First-principles data

Calculations on CaCdSi2O6 (C2/c) with DFT-LDA yield a polycrystalline shear wave velocity of 3.279 km/s and a Debye temperature (elastic) of 480.4 K.

With PET-OMAD-S (machine-learned potential), we obtain for tetragonal AlTlSb2 (P-4m2, #115) (+1.5% [100]/[001] shear strain) an E_strain of 0.559 meV/atom and a shear stress σ_s of 0.376 GPa.

Calculations on beta-Nb2N (P-31m) (-1.2% biaxial strain in the (0001) plane) with revTPSS (remark: doubtful: the k-mesh, or the interpolation on it, may be too coarse) yield an electronic DOS in a window of about ±0.2 eV centered on the Fermi energy of 0.363 states/eV per atom.

Calculations on rhombohedral HfSSe (R3m, #160) with PBE+D3(BJ) yield a volume per atom of 22.8 Å3/atom.

With PET-OMat-S (machine-learned potential), we obtain for orthorhombic Ga2AlN3 (Imm2, #44) a volume per atom of 11.4 Å3/atom.

With WC, we obtain for hexagonal CrYGe3 (P63/mmc, #194) a volume per atom of 17.5 Å3/atom.

Calculations on trigonal AlGaCu2O4 (P-3m1, #164) with DFT (PBE) yield an enthalpy of formation of -1.67 eV/atom.

Calculations on rhombohedral HfZrPb2O6 (R3m, #160) with r2SCAN meta-GGA yield a directional harmonic mean hole mass ⟨1/m_h*⟩⁻¹ of 0.897 m_0.